Computed values

At the r2SCAN+U+rVV10 level, AgFeBr4 (P-42c, tetragonal) shows a splitting between the top valence band and the next same-spin band of 0.01 eV.